Simulation summary

Within r2SCAN+rVV10, HfO2 + 6.25 at.% Sc (cation basis), orthorhombic Pbca, antipolar, with 1.56% of O sites empty to balance the dopant charge (polar-phase (001) in-plane lattice, ε_∥ = +3%, this phase in its lowest-energy epitaxial orientation, single quasirandom Hf30Sc2O63 supercell) is found to have a cell volume divided by the number of cation sites of 33.93 Å³ and a mean in-plane stress (tensile positive) of 10.9 GPa.

Within r2SCAN+rVV10, HfO2 + 6.25 at.% Ba (cation basis), orthorhombic Pbca, antipolar, with 3.12% of O sites empty to balance the dopant charge (polar-phase (001) in-plane lattice, ε_∥ = +2%, this phase in its lowest-energy epitaxial orientation, single quasirandom Hf30Ba2O62 supercell) is found to have a cell volume divided by the number of cation sites of 33.98 Å³ and a mean in-plane stress (tensile positive) of 4.5 GPa.

Zn-Si co-doped wurtzite Al0.67Sc0.33N with 2.08% Zn and 2.08% Si on the cation sites (zero stress, single Al30Sc16SiZnN48 SQS, homogeneous polarization switching via the nonpolar h-BN-like phase) was studied in r2SCAN+rVV10, where its cell volume per cation at the saddle point equals 21.99 Å³, its saddle-point c/a ratio equals 1.291 and its calculated band-gap energy (at the transition state) equals 2.16 eV.

(Al, P):HfO2, antipolar orthorhombic Pbca, Al/(all cations) = 9.38%, P/(all cations) = 9.38% (relaxed lattice parameters and positions (zero stress), one Hf26Al3P3O64 SQS, no configurational averaging) was studied in r2SCAN+rVV10, where its cell volume divided by the number of cation sites equals 32.59 Å³.

polar o-Hf0.5Zr0.5O2 with 12.5% of the cations replaced by Sc and 3.12% of the O sites left vacant as compensation (polar-phase (111) in-plane lattice, ε_∥ = +2%, this phase in its lowest-energy epitaxial orientation, single quasirandom Hf14Zr14Sc4O62 supercell) was studied in r2SCAN+rVV10 (remark: the best-oriented polar phase is strongly distorted), where its cell volume divided by the number of cation sites equals 34.13 Å³ and its mean in-plane stress (tensile positive) equals 5.7 GPa.

(Sr, Ta):ZrO2, antipolar orthorhombic Pbca, Sr/(all cations) = 6.25%, Ta/(all cations) = 12.5% (relaxed lattice parameters and positions (zero stress), one Zr26Ta4Sr2O64 SQS, no configurational averaging) was studied in r2SCAN+rVV10, where its cell volume divided by the number of cation sites equals 33.88 Å³.

polar o-ZrO2 with 6.25% of the cations replaced by Lu and 1.56% of the O sites left vacant as compensation ((111) thin film, -2% epitaxial strain, one Zr30Lu2O63 SQS supercell, lowest unconstrained path found for ferroelectric switching of 32 f.u.) was studied in r2SCAN+rVV10, where its cell volume per cation at the saddle point equals 33.61 Å³ and its calculated band-gap energy (at the transition state) equals 4.10 eV.

Be-Ge co-doped wurtzite GaN with 4.17% Be and 4.17% Ge on the cation sites (stress-free, single Ga44Be2Ge2N48 special quasirandom structure, lowest-barrier path found without constraints for polarization reversal in 48 formula units) was studied in r2SCAN+rVV10, where its cell volume per cation at the saddle point equals 22.82 Å³, its saddle-point c/a ratio equals 1.650 and its calculated band-gap energy (at the transition state) equals 2.27 eV.

Within r2SCAN+rVV10, polar orthorhombic (Pca21) Hf0.5Zr0.5O2 with Sc on 6.25% of the cation sites and W on 3.12% of the cation sites (stress-free, one quasi-random Zr15Hf14Sc2WO64 cell, uniform polarization reversal with oxygen crossing the cation planes, through Pbcm) is found to have a cell volume per cation at the saddle point of 32.55 Å³ and a calculated band-gap energy (at the transition state) of 2.90 eV.

Within r2SCAN+rVV10, (Al, P):Hf0.5Zr0.5O2, antipolar orthorhombic Pbca, Al/(all cations) = 6.25%, P/(all cations) = 6.25% (relaxed lattice parameters and positions (zero stress), one Hf14Zr14Al2P2O64 SQS, no configurational averaging) is found to have a cell volume divided by the number of cation sites of 32.91 Å³.

Within r2SCAN+rVV10, antiferroelectric orthorhombic (Pbca) ZrO2 doped with nitrogen at 3.12% of the anion sites and compensated by vacancies at 1.56% of the oxygen sites (lattice-matched to the (111) plane of the polar phase at 0% biaxial strain, in its own lowest-energy orientation, Zr32O61N2 supercell) is found to have a cell volume divided by the number of cation sites of 33.89 Å³ and a mean in-plane stress (tensile positive) of 0.8 GPa.

Sr-Zr co-doped wurtzite GaN with 4.17% Sr and 4.17% Zr on the cation sites (stress-free, single Ga44Sr2Zr2N48 special quasirandom structure, lowest-barrier path found without constraints for polarization reversal in 48 formula units) was studied in r2SCAN+rVV10, where its cell volume per cation at the saddle point equals 24.07 Å³, its saddle-point c/a ratio equals 1.635 and its calculated band-gap energy (at the transition state) equals 1.69 eV.